DFT results

Formula  Space group  Case  Functional  Remark  Result
MoVSTe3  P3m1  neutral Mo vacancy, 24-atom cell  PBE+D3(BJ)  -  density of states within about 0.4 eV of the Fermi level 0.594 states/eV per atom; spin polarisation near the Fermi level -12.45 %; net spin moment of the cell 2.392 μB; largest spin moment on one atom 0.563 μB
Ge2SiC  Pmm2  B substituting for C, 1 in 8  DFT-PBE  -  density of states within about 0.4 eV of the Fermi level 0.205 states/eV per atom
Ba2IrO4  I4/mmm, tetragonal  substitutional phosphorus on the oxygen site (PO) (next to 1 Ir), 1 out of 20  DFT-r2SCAN  -  density of states within about 0.4 eV of the Fermi level 0.513 states/eV per atom
ordered In0.5Ga0.5Se  P4/mmm, tetragonal  substitutional silicon on the gallium site (SiGa), dopant: Si, 25%  rev-vdW-DF2  -  density of states within about 0.4 eV of the Fermi level 0.358 states/eV per atom
calcium diantimonide (CaSb2)  P2_1/m, monoclinic  substitutional gallium on the antimony site (GaSb) (6-fold site), 1 out of 16  optB86b-vdW  -  density of states within about 0.4 eV of the Fermi level 0.307 states/eV per atom
Pt3CuAl4  R3, rhombohedral  -  DFT-PBE  doubtful: the average over energy may be far from the value at the Fermi level itself, and can even change the other way  density of states within about 0.4 eV of the Fermi level 0.217 states/eV per atom
Ti4ZnSiC2  P-6m2, hexagonal  neutral titanium monovacancy (VTi) (site 2 of 2), calculated in a cell of 32 atoms  RPBE  -  density of states within about 0.4 eV of the Fermi level 0.498 states/eV per atom
L12 CuPt3  Pm-3m  -  DFT-PBE  -  density of states within about 0.4 eV of the Fermi level 0.874 states/eV per atom; Drude plasma energy (mean over directions) 6.280 eV; resistivity times mean free path, ρλ (mean over directions) 7.114 10⁻¹⁶ Ω m²; energy of mixing from Pt and Cu in the Fm-3m structure -115.6 meV/atom